Within PBEsol, cubic Cl3MgRb (ε_biax = +1% in the (110) plane) is found to have an εs of 10.0. Li3SbSe2S2 [Fmm2] was studied in r²SCAN+D3(BJ), where its enthalpy of mixing ΔH_mix from the I-42m end members Li3SbS4 and Li3SbSe4 equals 2.825 meV/atom. monoclinic BBrClI [P21/m, monoclinic] was studied in LDA, where its compression modulus equals 11 GPa. Within r2SCAN, Ni7Cu [Fm-3m] is found to have a density of states within about 0.2 eV of the Fermi energy of 1.093 states/eV per atom, a spin polarization around the Fermi energy of -75.83 % and a maximum spin magnetic moment on a single atom of 0.780 Bohr magnetons.